Computed values

With r2SCAN+rVV10 with HSE06 band edges, we obtain for Fmmm Cs₂P₃(111) covered by P6/mmm YSi₂(11-20) (remark: this method failed a lab check: a barrier's change between two metals on one substrate) an electron barrier of 1.04 eV and a hole barrier of 0.351 eV.
With r2SCAN+rVV10 with HSE06 band edges, we obtain for I4/mmm RbAgO(101) covered by P4₂/mnm RuO₂(100) (remark: this method failed a lab check: a barrier's change between two metals on one substrate) an electron barrier of 2.04 eV and a hole barrier of 0.845 eV.
With r2SCAN+rVV10 with HSE06 band edges, we obtain for I-42d ZnGeP2(110) on F-43m CuCl(110) a valence offset (film less substrate) of 0.280 eV and a conduction offset (film less substrate) of -0.216 eV.
With r2SCAN+rVV10, we obtain for a film of F-43m AlP(111)A on R-3m RbTmO₂(10-14) a work of separation of 1.25 J/m², a shortest distance across of 1.84 Å and an interface dipole of 3.48 eV.
With r2SCAN, we obtain for the (021) face of LiBaAlF₆ (lithium barium aluminum fluoride) (space group P2₁/c) (remark: perhaps lowered by a distortion) a surface energy of 0.53 J/m2.
With r2SCAN+rVV10, we obtain for a film of Cmcm KCuO₂(110) on Fd-3m Si(110) a work of separation of 2.19 J/m², a shortest distance across of 1.59 Å and an interface dipole of -2.21 eV.
With r2SCAN+rVV10, we obtain for a film of Pnma SrGd₂O₄(001) on P4mm BaTiO₃(110) a work of separation of 1.87 J/m², a shortest distance across of 1.95 Å and an interface dipole of -0.394 eV.
With r2SCAN+rVV10 with HSE06 band edges, we obtain for Fm-3m Ag(111) on P2/c InNbO4(010) (remark: this method failed a lab check: a barrier's change between two metals on one substrate) an electron barrier of 1.61 eV and a hole barrier of 3.26 eV.